Relaxed structures from a DFT study of these cases:
- an N dangling bond (backed by three Ga) with added F near the interface of Si3N4 on the polar faces of GaN
- an N dangling bond (backed by three Ga) near the interface of Si3N4 on the polar faces of GaN

They can include metastable forms and reference structures, such as a clean host or a free molecule. Learned potentials proposed many of the starting structures, and made any amorphous part.

A periodic cell (Ga75H20N146Si50, charge +1), relaxed in r2SCAN:
291
Lattice="11.4786 0 0 -0.4415 11.4701 0 -0.2932 -0.2245 23.9293" pbc="T T T"
H 7.235 10.306 0.023
N 10.155 1.236 0.445
N 0.026 6.628 0.54
N 9.18 4.407 0.687
N 6.987 1.967 0.792
N 3.836 2.715 0.842
N 0.754 3.57 0.84
N 6.128 4.984 0.764
N 10.532 9.646 0.778
N 4.299 11.092 0.785
N 1.672 0.455 0.908
N 3.046 5.771 0.916
N 8.301 7.362 0.927
N 5.258 8.083 0.894
N 2.15 8.865 0.925
N 7.412 10.408 1.011
Ga 8.728 2.503 1.256
Ga 1.78 7.086 1.336
Ga 10.133 7.85 1.343
Ga 9.227 10.973 1.319
Ga 6.523 0.274 1.45
Ga 0.37 1.702 1.381
Ga 5.693 3.175 1.413
Ga 10.947 4.888 1.422
Ga 4.764 6.274 1.416
Ga 0.861 10.147 1.353
Ga 3.393 0.903 1.469
Ga 2.57 4.065 1.478
Ga 7.845 5.568 1.46
Ga 3.871 9.326 1.48
Ga 6.989 8.62 1.559
N 0.35 1.752 3.346
N 8.793 2.51 3.269
N 10.964 4.837 3.34
N 10.11 7.854 3.306
N 9.216 10.945 3.296
N 6.533 0.205 3.402
N 3.474 0.953 3.412
N 5.654 3.265 3.37
N 2.568 4.003 3.413
N 7.874 5.555 3.379
N 4.812 6.318 3.382
N 1.697 7.078 3.362
N 3.926 9.373 3.426
N 0.811 10.151 3.368
N 7.004 8.616 3.463
Ga 1.68 0.465 3.997
Ga 10.083 1.24 3.997
Ga 7.012 2 3.963
Ga 3.905 2.739 4.034
Ga 0.797 3.521 4.006
Ga 9.208 4.272 3.983
Ga 6.104 5.034 4.021
Ga 3.026 5.808 3.991
Ga -0.055 6.606 4.014
Ga 8.354 7.341 4.014
Ga 2.13 8.87 3.989
Ga 10.526 9.656 3.969
Ga 7.452 10.431 4.005
Ga 5.231 8.09 4.057
Ga 4.349 11.158 4.06
N 7.007 1.992 5.933
N 9.215 4.278 5.934
N 10.529 9.652 5.931
N 1.688 0.465 5.966
N 10.092 1.228 5.958
N 3.902 2.747 5.981
N 0.809 3.515 5.958
N 6.115 5.036 5.961
N 3.023 5.807 5.952
N -0.066 6.586 5.961
N 8.345 7.348 5.955
N 5.228 8.095 5.993
N 2.127 8.879 5.956
N 7.454 10.418 5.958
N 4.342 11.166 6.004
Ga 6.561 0.212 6.599
Ga 3.447 0.969 6.625
Ga 0.377 1.736 6.628
Ga 8.762 2.497 6.588
Ga 5.675 3.248 6.594
Ga 2.576 4.027 6.604
Ga 10.978 4.793 6.592
Ga 7.885 5.558 6.562
Ga 4.785 6.303 6.602
Ga 1.712 7.092 6.588
Ga 10.104 7.882 6.597
Ga 7.005 8.628 6.574
Ga 3.892 9.373 6.603
Ga 0.81 10.154 6.615
Ga 9.215 10.915 6.608
N 8.76 2.499 8.54
N 5.667 3.239 8.546
N 10.993 4.793 8.544
N 7.881 5.568 8.5
N 4.789 6.29 8.55
N 1.719 7.091 8.533
N 10.11 7.907 8.548
N 6.998 8.629 8.518
N 3.892 9.358 8.547
N 6.549 0.196 8.561
N 3.446 0.97 8.581
N 0.39 1.731 8.6
N 2.578 4.021 8.563
N 0.819 10.152 8.59
N 9.216 10.912 8.568
Ga 9.205 4.303 9.127
Ga -0.053 6.604 9.135
Ga 8.335 7.357 9.118
Ga 5.235 8.086 9.136
Ga 10.087 1.23 9.195
Ga 6.994 1.98 9.187
Ga 3.899 2.753 9.216
Ga 0.833 3.517 9.241
Ga 6.13 5.02 9.155
Ga 3.014 5.803 9.197
Ga 2.135 8.862 9.218
Ga 7.446 10.398 9.183
Ga 4.319 11.142 9.171
Ga 1.707 0.445 9.283
Ga 10.547 9.682 9.279
N 8.347 7.378 11.035
N 10.066 1.244 11.136
N 9.199 4.34 11.052
N 6.144 4.986 11.11
N 3.007 5.801 11.149
N -0.058 6.636 11.057
N 5.247 8.047 11.076
N 4.279 11.093 11.11
N 6.995 1.96 11.157
N 3.898 2.758 11.177
N 0.83 3.529 11.243
N 2.147 8.832 11.178
N 7.433 10.393 11.153
N 1.721 0.43 11.271
N 10.557 9.743 11.315
Ga 10.96 4.869 11.649
Ga 6.48 0.152 11.707
Ga 8.776 2.564 11.696
Ga 7.875 5.624 11.711
Ga 4.801 6.252 11.7
Ga 10.093 7.899 11.728
Ga 7.001 8.588 11.699
Ga 3.933 9.282 11.744
Ga 5.673 3.218 11.769
Ga 1.675 7.052 11.81
Ga 3.496 0.962 11.86
Ga 0.351 1.713 11.855
Ga 2.605 4.05 11.913
Ga 9.13 10.999 11.862
Ga 0.928 10.104 12.002
H 3.796 1.124 13.447
H 0.208 1.53 13.394
N 6.107 -0.024 13.54
N 8.942 2.947 13.551
N 10.79 5.197 13.585
N 8.079 5.774 13.633
N 5.011 6.096 13.603
N 9.998 7.815 13.628
N 6.983 8.28 13.593
N 1.407 7.111 13.741
N 4.059 8.673 13.743
N 2.962 4.266 13.81
N 9.029 -0.015 13.93
N 5.583 3.127 13.87
H -0.02 4.531 13.999
N 1.563 9.8 13.958
H 6.558 3.369 14.087
Si 9.147 4.568 14.081
Si 8.401 7.417 14.149
H 4.264 9.612 14.12
Si 5.497 7.609 14.194
Si -0.22 6.83 14.264
Si 4.579 4.639 14.363
H 0.446 2.661 14.451
Si 2.387 8.328 14.479
H 9.328 10.958 14.476
Si 5.599 1.311 14.556
Si 6.964 11.158 14.611
Si 8.834 1.704 14.705
N 0.547 3.399 15.155
Si 0.891 10.586 15.249
N 7.253 1.358 15.27
Si 2.162 3.911 15.28
N 1.519 0.795 15.498
N 10.668 10.635 15.678
N 9.2 4.325 15.75
N 4.654 0.456 15.895
N 10.093 1.829 15.908
N 3.35 2.743 15.857
N 5.696 7.638 15.907
N 8.471 7.851 15.858
N 6.589 10.163 15.925
N -0.386 6.782 16.015
N 4.719 4.822 16.093
Si 10.606 3.453 16.175
N 2.807 8.031 16.171
Si -0.107 0.796 16.278
Si 3.018 1.165 16.269
H 9.039 5.117 16.358
N 1.956 5.254 16.405
Si 7.04 8.578 16.442
Si 9.807 7.577 16.899
Si 4.379 7.918 16.902
N 1.288 10.02 16.893
Si 5.275 10.86 16.913
Si 4.547 3.333 16.983
H 6.427 2.048 17.06
Si 3.454 5.387 17.208
Si 0.496 5.745 17.154
Si -0.363 10.19 17.298
N 4.246 9.573 17.522
N 11.073 4.2 17.616
Si 2.509 9.159 17.602
N 5.696 2.343 17.715
H 6.817 6.035 17.839
N 2.592 1.343 17.92
N 10.306 8.907 17.943
N -0.142 0.309 18.004
N 9.405 6.43 18.097
N 4.069 6.69 18.104
N 6.856 0.111 18.169
N 3.499 3.988 18.197
N 7.088 8.758 18.154
H 2.025 0.609 18.317
N 0.608 6.735 18.589
H 8.746 2.128 18.65
Si 7.933 5.98 18.796
Si 2.676 2.713 18.94
Si 7.374 10.352 18.881
N 9.645 2.195 19.122
Si 10.064 3.874 19.056
Si 5.915 1.263 19.153
N 8.362 4.418 19.342
N 2.107 8.838 19.332
Si 10.365 0.676 19.421
Si 10.576 6.502 19.382
N 8.981 10.664 19.503
Si 10.11 9.294 19.642
Si 6.507 8.121 19.72
Si 4.285 6.27 19.829
N 4.985 -0.074 19.947
Si 1.611 7.256 19.936
N 1.308 3.016 19.976
N 3.822 2.281 20.117
N 10.941 4.965 20.079
N 5.432 4.891 20.164
N 7.509 6.857 20.249
N 2.571 5.849 20.272
N 9.893 7.765 20.321
N 4.901 7.914 20.273
N 6.645 9.748 20.32
N 6.404 2.466 20.365
Si 7.12 4.027 20.44
N 2.139 0.31 20.5
Si 1.139 4.644 20.62
N -0.028 9.874 20.602
Si 1.721 10.053 20.584
Si 3.776 0.717 20.799
Si 4.897 3.355 20.756
Si 4.786 9.733 20.805
N 10.986 0.925 21.138
Si 1.127 1.582 21.058
H -0.391 10.679 21.129
N 0.679 7.342 21.529
Si 8.693 7.363 21.487
H 0.186 8.235 21.531
N 3.147 9.888 21.654
Si 7.258 10.089 21.924
N 8.361 0.28 22.152
N 7.361 4.297 22.176
N 0.782 4.82 22.329
N 8.204 8.739 22.326
N 4.512 3.629 22.413
N 9.549 6.015 22.359
N 5.528 10.139 22.407
H 7.563 0.813 22.52
N 4.072 0.926 22.476
Si 9.799 1.253 22.505
N 10.119 3.03 22.519
N 1.666 2.277 22.551
H 5.485 6.112 22.558
Si -0.161 6.231 22.657
Si 8.966 4.39 22.843
Si 5.784 4.718 22.945
Si 0.372 3.343 23.048
Si 4.043 10.81 22.967
Si 3.431 2.393 23.051
H 10.166 9.4 23.686
H 7.948 7.293 23.847
H 4.996 7.915 23.804

A periodic cell (Ga75H20N146Si50, charge -1), relaxed in HSE06:
291
Lattice="11.4786 0 0 -0.4415 11.4701 0 -0.2932 -0.2245 23.9293" pbc="T T T"
H 7.259 10.299 0.031
N 10.159 1.236 0.449
N 0.028 6.627 0.532
N 9.187 4.409 0.686
N 6.996 1.966 0.825
N 3.84 2.714 0.843
N 0.761 3.568 0.837
N 6.135 4.981 0.767
N 10.539 9.645 0.796
N 4.312 11.091 0.783
N 1.681 0.439 0.88
N 3.054 5.776 0.896
N 8.312 7.364 0.939
N 5.269 8.081 0.912
N 2.163 8.869 0.875
N 7.423 10.406 1.018
Ga 8.74 2.503 1.257
Ga 1.812 7.107 1.315
Ga 9.241 10.969 1.327
Ga 0.406 1.68 1.37
Ga 5.69 3.174 1.413
Ga 10.963 4.892 1.413
Ga 4.746 6.273 1.419
Ga 10.151 7.851 1.352
Ga 0.898 10.142 1.356
Ga 6.523 0.265 1.45
Ga 3.376 0.891 1.457
Ga 2.582 4.091 1.472
Ga 7.849 5.569 1.458
Ga 3.849 9.317 1.469
Ga 6.993 8.617 1.568
N 0.35 1.752 3.35
N 8.798 2.509 3.278
N 10.965 4.835 3.339
N 10.11 7.849 3.32
N 9.217 10.943 3.309
N 6.537 0.2 3.409
N 3.48 0.949 3.414
N 5.655 3.264 3.376
N 2.571 3.996 3.417
N 7.877 5.552 3.383
N 4.819 6.318 3.395
N 1.69 7.073 3.372
N 3.931 9.371 3.431
N 0.802 10.141 3.389
N 7.009 8.614 3.474
Ga 1.68 0.45 3.978
Ga 10.091 1.239 3.995
Ga 7.013 1.997 3.954
Ga 3.901 2.732 4.028
Ga 0.801 3.516 3.998
Ga 9.214 4.272 3.979
Ga 6.102 5.034 4.02
Ga 3.019 5.811 3.973
Ga -0.043 6.605 4.015
Ga 8.358 7.338 4.015
Ga 2.123 8.863 3.973
Ga 10.537 9.653 3.976
Ga 7.456 10.429 4.008
Ga 5.228 8.09 4.057
Ga 4.346 11.151 4.055
N 7.008 1.988 5.935
N 9.216 4.276 5.938
N 10.523 9.648 5.947
N 1.689 0.464 5.967
N 10.092 1.225 5.964
N 3.904 2.744 5.985
N 0.808 3.514 5.96
N 6.118 5.032 5.967
N 3.025 5.803 5.954
N -0.07 6.582 5.973
N 8.344 7.344 5.963
N 5.231 8.093 6.001
N 2.131 8.876 5.961
N 7.454 10.415 5.967
N 4.345 11.163 6.009
Ga 6.559 0.209 6.597
Ga 3.446 0.966 6.618
Ga 0.381 1.733 6.62
Ga 8.763 2.494 6.583
Ga 5.674 3.244 6.589
Ga 2.578 4.026 6.595
Ga 10.98 4.792 6.591
Ga 7.885 5.554 6.562
Ga 4.784 6.299 6.596
Ga 1.715 7.09 6.578
Ga 10.103 7.878 6.6
Ga 7.004 8.624 6.575
Ga 3.89 9.37 6.599
Ga 0.813 10.149 6.602
Ga 9.216 10.911 6.61
N 8.758 2.498 8.542
N 5.668 3.237 8.546
N 10.991 4.79 8.548
N 7.88 5.565 8.505
N 1.717 7.088 8.533
N 6.998 8.627 8.525
N 6.549 0.195 8.565
N 3.447 0.967 8.581
N 0.388 1.729 8.599
N 2.577 4.019 8.561
N 4.789 6.287 8.55
N 10.108 7.903 8.556
N 3.893 9.356 8.55
N 0.816 10.148 8.588
N 9.213 10.91 8.577
Ga 9.205 4.301 9.127
Ga -0.052 6.601 9.134
Ga 8.334 7.354 9.12
Ga 5.233 8.082 9.135
Ga 10.086 1.228 9.191
Ga 6.992 1.979 9.186
Ga 3.897 2.75 9.212
Ga 0.834 3.514 9.237
Ga 6.128 5.017 9.155
Ga 3.012 5.801 9.194
Ga 2.133 8.859 9.211
Ga 7.443 10.397 9.187
Ga 4.319 11.139 9.171
Ga 1.706 0.44 9.274
Ga 10.548 9.679 9.277
N 8.343 7.374 11.038
N 10.063 1.242 11.135
N 9.198 4.338 11.055
N 6.142 4.981 11.11
N 3.005 5.802 11.145
N -0.06 6.633 11.059
N 5.246 8.043 11.077
N 4.28 11.089 11.112
N 6.992 1.96 11.158
N 3.896 2.756 11.171
N 0.829 3.528 11.237
N 2.144 8.831 11.176
N 7.429 10.392 11.162
N 1.717 0.425 11.26
N 10.554 9.74 11.318
Ga 10.961 4.866 11.649
Ga 6.476 0.155 11.716
Ga 8.773 2.562 11.696
Ga 7.872 5.62 11.715
Ga 4.797 6.248 11.704
Ga 10.09 7.894 11.73
Ga 6.997 8.582 11.704
Ga 3.93 9.277 11.742
Ga 0.354 1.711 11.842
Ga 5.666 3.215 11.772
Ga 1.673 7.052 11.813
Ga 3.49 0.96 11.855
Ga 2.605 4.052 11.92
Ga 9.129 10.998 11.858
Ga 0.928 10.103 12.002
H 3.746 1.111 13.442
H 0.213 1.518 13.387
N 8.947 2.946 13.549
N 6.107 0.008 13.551
N 10.796 5.194 13.585
N 8.085 5.767 13.632
N 5.015 6.088 13.603
N 9.991 7.809 13.628
N 6.98 8.267 13.594
N 1.394 7.128 13.738
N 4.055 8.668 13.74
N 2.947 4.273 13.8
N 9.024 -0.004 13.94
N 5.574 3.124 13.873
H -0.016 4.531 14.007
N 1.565 9.81 13.96
H 6.543 3.377 14.092
Si 9.156 4.567 14.077
H 4.262 9.601 14.124
Si 8.397 7.407 14.151
Si 5.492 7.597 14.193
Si -0.224 6.831 14.263
Si 4.549 4.638 14.36
H 0.456 2.65 14.461
Si 2.379 8.333 14.481
H 9.321 10.972 14.489
Si 5.605 1.332 14.584
Si 6.959 11.178 14.623
Si 8.841 1.712 14.713
N 0.556 3.394 15.154
N 7.261 1.372 15.285
Si 2.177 3.906 15.272
Si 0.898 10.592 15.255
N 1.525 0.798 15.509
N 9.208 4.318 15.742
N 10.676 10.643 15.678
N 3.367 2.736 15.844
N 4.66 0.462 15.903
N 10.106 1.831 15.904
N 5.691 7.642 15.903
N 8.465 7.848 15.857
N 6.587 10.169 15.924
N -0.396 6.778 16.01
N 4.696 4.825 16.09
Si 10.617 3.454 16.17
N 2.803 8.035 16.168
Si -0.095 0.799 16.284
Si 3.023 1.174 16.281
H 9.049 5.103 16.357
N 1.945 5.248 16.403
Si 7.035 8.582 16.438
Si 9.803 7.575 16.9
Si 4.374 7.922 16.9
N 1.289 10.02 16.892
Si 5.273 10.862 16.92
Si 4.529 3.334 16.983
H 6.414 2.048 17.063
Si 3.439 5.387 17.208
Si 0.487 5.744 17.154
Si -0.362 10.193 17.299
N 4.243 9.572 17.517
N 11.067 4.206 17.609
Si 2.509 9.155 17.599
N 5.686 2.351 17.714
H 6.817 6.045 17.837
N 2.592 1.353 17.924
N 10.3 8.91 17.932
N -0.143 0.31 18.002
N 9.403 6.424 18.091
N 4.061 6.693 18.098
N 6.846 0.118 18.169
N 3.496 3.994 18.202
N 7.082 8.766 18.15
H 2.062 0.607 18.346
N 0.601 6.741 18.579
H 8.728 2.139 18.709
Si 7.931 5.987 18.798
Si 2.68 2.719 18.948
Si 7.367 10.359 18.877
Si 10.061 3.886 19.049
N 9.655 2.205 19.115
Si 5.898 1.278 19.152
N 8.355 4.422 19.339
N 2.105 8.838 19.325
Si 10.369 0.681 19.424
Si 10.572 6.511 19.384
N 8.977 10.672 19.491
Si 10.104 9.294 19.635
Si 6.501 8.12 19.718
Si 4.276 6.272 19.824
N 4.986 -0.065 19.941
Si 1.6 7.256 19.933
N 1.307 3.026 19.969
N 3.828 2.275 20.118
N 10.933 4.97 20.07
N 5.423 4.894 20.174
N 7.493 6.85 20.245
N 2.564 5.852 20.259
N 9.88 7.774 20.309
N 4.895 7.921 20.262
N 6.642 9.75 20.313
N 6.405 2.478 20.359
Si 7.11 4.047 20.441
N 2.135 0.316 20.495
Si 1.126 4.652 20.616
N -0.026 9.884 20.575
Si 1.72 10.058 20.572
Si 3.774 0.707 20.807
Si 4.899 3.353 20.762
Si 4.785 9.746 20.795
N 10.991 0.931 21.139
Si 1.133 1.596 21.057
H -0.383 10.689 21.103
N 0.677 7.336 21.507
Si 8.688 7.364 21.471
H 0.166 8.216 21.491
N 3.153 9.913 21.63
Si 7.255 10.086 21.919
N 8.372 0.271 22.155
N 7.364 4.3 22.175
N 0.771 4.824 22.319
N 8.187 8.732 22.317
N 4.522 3.62 22.416
N 9.545 6.021 22.351
N 5.526 10.146 22.394
H 7.572 0.81 22.503
N 4.069 0.927 22.478
Si 9.808 1.253 22.517
N 1.677 2.299 22.538
N 10.122 3.028 22.525
H 5.485 6.105 22.561
Si -0.163 6.236 22.648
Si 8.972 4.394 22.842
Si 5.785 4.713 22.949
Si 0.381 3.349 23.048
Si 4.04 10.811 22.967
Si 3.428 2.394 23.054
H 10.185 9.4 23.708
H 5.003 7.906 23.824
H 7.966 7.298 23.86

A periodic cell (Ga75H20N146Si50, charge +1), relaxed in HSE06:
291
Lattice="11.4786 0 0 -0.4415 11.4701 0 -0.2932 -0.2245 23.9293" pbc="T T T"
H 7.228 10.309 0.02
N 10.156 1.236 0.445
N 0.023 6.629 0.531
N 9.18 4.408 0.681
N 6.987 1.968 0.811
N 3.835 2.715 0.837
N 0.754 3.572 0.834
N 6.126 4.986 0.758
N 10.529 9.647 0.78
N 4.298 11.088 0.777
N 1.671 0.458 0.933
N 3.045 5.771 0.934
N 8.3 7.364 0.923
N 5.256 8.083 0.898
N 2.145 8.864 0.978
N 7.409 10.407 1.007
Ga 8.729 2.506 1.252
Ga 1.766 7.071 1.337
Ga 10.13 7.848 1.34
Ga 9.221 10.976 1.316
Ga 6.524 0.272 1.45
Ga 0.361 1.713 1.381
Ga 5.693 3.179 1.41
Ga 10.944 4.888 1.412
Ga 4.769 6.272 1.418
Ga 0.845 10.153 1.362
Ga 3.403 0.906 1.466
Ga 2.567 4.056 1.477
Ga 7.845 5.569 1.452
Ga 3.886 9.332 1.491
Ga 6.991 8.62 1.559
N 0.349 1.754 3.346
N 8.796 2.511 3.268
N 10.964 4.838 3.333
N 10.111 7.854 3.305
N 9.215 10.945 3.295
N 6.533 0.203 3.402
N 3.477 0.954 3.41
N 5.653 3.267 3.368
N 2.568 4.003 3.412
N 7.876 5.555 3.373
N 4.814 6.319 3.383
N 1.699 7.08 3.365
N 3.929 9.374 3.432
N 0.815 10.153 3.374
N 7.006 8.616 3.462
Ga 1.683 0.474 3.998
Ga 10.082 1.241 3.998
Ga 7.013 2.001 3.958
Ga 3.908 2.74 4.035
Ga 0.795 3.523 4.006
Ga 9.208 4.273 3.981
Ga 6.108 5.033 4.021
Ga 3.032 5.804 3.99
Ga -0.059 6.604 4.013
Ga 8.353 7.34 4.014
Ga 2.135 8.871 3.995
Ga 10.519 9.655 3.97
Ga 7.452 10.431 4.008
Ga 5.236 8.088 4.061
Ga 4.352 11.162 4.064
N 7.007 1.991 5.929
N 9.215 4.278 5.931
N 3.024 5.806 5.949
N 10.53 9.652 5.929
N 1.688 0.464 5.964
N 10.092 1.227 5.956
N 3.902 2.747 5.98
N 0.809 3.515 5.956
N 6.116 5.036 5.96
N -0.065 6.585 5.958
N 8.346 7.347 5.954
N 5.228 8.095 5.994
N 2.127 8.878 5.956
N 7.454 10.417 5.958
N 4.343 11.165 6.005
Ga 6.563 0.212 6.601
Ga 3.448 0.969 6.628
Ga 0.377 1.736 6.628
Ga 8.761 2.497 6.587
Ga 5.676 3.247 6.594
Ga 2.577 4.025 6.605
Ga 10.977 4.792 6.592
Ga 7.886 5.557 6.564
Ga 4.787 6.301 6.604
Ga 1.713 7.089 6.59
Ga 10.104 7.881 6.598
Ga 7.007 8.627 6.578
Ga 3.894 9.372 6.607
Ga 0.81 10.154 6.617
Ga 9.215 10.915 6.61
N 8.759 2.498 8.538
N 5.668 3.238 8.544
N 10.992 4.792 8.542
N 7.881 5.566 8.5
N 4.789 6.288 8.549
N 1.718 7.089 8.532
N 10.11 7.905 8.547
N 6.997 8.627 8.52
N 3.892 9.356 8.547
N 6.55 0.195 8.561
N 3.447 0.968 8.58
N 0.389 1.73 8.596
N 2.578 4.02 8.56
N 0.818 10.149 8.587
N 9.216 10.909 8.569
Ga 9.205 4.301 9.129
Ga -0.054 6.603 9.138
Ga 8.335 7.355 9.121
Ga 5.235 8.082 9.14
Ga 10.086 1.228 9.194
Ga 6.994 1.979 9.188
Ga 3.899 2.752 9.217
Ga 0.833 3.516 9.241
Ga 6.13 5.017 9.159
Ga 3.014 5.801 9.2
Ga 2.134 8.86 9.22
Ga 7.444 10.397 9.189
Ga 4.321 11.14 9.176
Ga 1.707 0.442 9.281
Ga 10.547 9.68 9.283
N 8.345 7.374 11.036
N 10.065 1.242 11.134
N 9.2 4.337 11.052
N 6.144 4.981 11.11
N 3.007 5.801 11.149
N -0.059 6.633 11.058
N 5.247 8.042 11.078
N 4.282 11.087 11.112
N 6.994 1.959 11.156
N 3.898 2.755 11.174
N 0.831 3.528 11.237
N 2.146 8.83 11.177
N 7.431 10.391 11.158
N 1.718 0.424 11.26
N 10.554 9.739 11.315
Ga 6.479 0.154 11.715
Ga 8.775 2.562 11.698
Ga 10.961 4.866 11.652
Ga 7.875 5.62 11.714
Ga 4.801 6.247 11.706
Ga 10.091 7.894 11.732
Ga 7 8.583 11.704
Ga 3.932 9.276 11.746
Ga 0.354 1.71 11.845
Ga 5.67 3.214 11.772
Ga 1.674 7.051 11.814
Ga 3.491 0.956 11.859
Ga 2.607 4.049 11.915
Ga 9.129 10.999 11.862
Ga 0.928 10.102 12.003
H 3.747 1.108 13.444
H 0.219 1.521 13.389
N 6.112 0.003 13.549
N 8.945 2.945 13.55
N 10.795 5.192 13.585
N 8.084 5.766 13.631
N 5.015 6.085 13.606
N 9.993 7.807 13.629
N 6.981 8.267 13.595
N 1.4 7.118 13.74
N 4.056 8.665 13.742
N 2.958 4.269 13.809
N 9.03 -0.008 13.937
N 5.58 3.12 13.877
H -0.019 4.527 14.006
N 1.562 9.8 13.958
H 6.552 3.37 14.09
Si 9.155 4.565 14.079
H 4.264 9.599 14.125
Si 8.399 7.407 14.151
Si 5.495 7.599 14.195
Si -0.223 6.826 14.264
Si 4.569 4.633 14.369
H 0.459 2.653 14.466
Si 2.383 8.328 14.481
H 9.327 10.968 14.485
Si 5.618 1.327 14.582
Si 6.966 11.171 14.62
Si 8.844 1.709 14.712
N 0.556 3.397 15.159
N 7.266 1.365 15.287
Si 2.17 3.914 15.284
Si 0.898 10.587 15.253
N 1.527 0.795 15.507
N 9.208 4.319 15.745
N 10.676 10.641 15.678
N 4.663 0.467 15.9
N 10.108 1.831 15.907
N 3.36 2.745 15.851
N 5.694 7.638 15.906
N 8.468 7.846 15.858
N 6.589 10.166 15.925
N -0.391 6.777 16.013
N 4.708 4.823 16.097
Si 10.615 3.454 16.174
N 2.807 8.032 16.171
Si -0.095 0.797 16.28
Si 3.026 1.172 16.273
H 9.045 5.106 16.357
N 1.951 5.252 16.41
Si 7.037 8.579 16.437
Si 9.806 7.574 16.898
Si 4.379 7.923 16.901
N 1.29 10.02 16.892
Si 5.277 10.862 16.915
Si 4.537 3.334 16.989
H 6.415 2.041 17.066
Si 3.447 5.388 17.211
Si 0.489 5.745 17.155
Si -0.361 10.19 17.297
N 4.245 9.574 17.517
N 11.07 4.206 17.616
Si 2.512 9.157 17.596
N 5.686 2.342 17.718
H 6.816 6.043 17.844
N 2.591 1.353 17.92
N 10.305 8.905 17.936
N -0.139 0.307 18.003
N 9.407 6.424 18.095
N 4.066 6.694 18.104
N 6.847 0.114 18.172
N 3.5 3.994 18.206
N 7.084 8.762 18.151
H 2.024 0.618 18.315
N 0.606 6.738 18.585
H 8.742 2.138 18.681
Si 7.936 5.986 18.798
Si 2.681 2.717 18.944
Si 7.369 10.354 18.875
N 9.655 2.202 19.121
Si 10.065 3.883 19.053
Si 5.905 1.268 19.153
N 8.362 4.423 19.346
N 2.111 8.837 19.328
Si 10.367 0.677 19.416
Si 10.575 6.508 19.38
N 8.979 10.667 19.494
Si 10.109 9.293 19.633
Si 6.505 8.119 19.715
Si 4.282 6.273 19.824
Si 1.608 7.257 19.929
N 4.987 -0.073 19.951
N 1.314 3.022 19.98
N 3.824 2.276 20.121
N 10.943 4.97 20.079
N 5.429 4.896 20.18
N 7.502 6.854 20.248
N 2.569 5.852 20.268
N 9.893 7.77 20.317
N 4.9 7.919 20.268
N 6.644 9.747 20.316
N 6.402 2.475 20.362
Si 7.112 4.042 20.437
N 2.139 0.311 20.498
Si 1.14 4.654 20.613
N -0.024 9.879 20.585
Si 1.721 10.054 20.57
Si 3.775 0.71 20.801
Si 4.898 3.353 20.755
Si 4.79 9.736 20.797
N 10.99 0.927 21.138
Si 1.13 1.587 21.051
H -0.383 10.687 21.105
N 0.683 7.342 21.524
Si 8.691 7.366 21.471
H 0.167 8.22 21.5
N 3.151 9.899 21.646
Si 7.263 10.083 21.916
N 8.371 0.271 22.154
N 7.36 4.299 22.174
N 0.783 4.82 22.326
N 8.201 8.734 22.325
N 4.512 3.626 22.414
N 9.547 6.017 22.355
N 5.533 10.139 22.401
H 7.567 0.813 22.49
N 4.067 0.924 22.479
Si 9.804 1.252 22.499
N 10.119 3.028 22.523
N 1.664 2.274 22.553
H 5.477 6.113 22.559
Si -0.167 6.229 22.636
Si 8.966 4.393 22.836
Si 5.784 4.718 22.933
Si 3.43 2.393 23.043
Si 0.369 3.343 23.039
Si 4.049 10.81 22.954
H 10.16 9.4 23.691
H 7.954 7.304 23.844
H 4.997 7.917 23.81
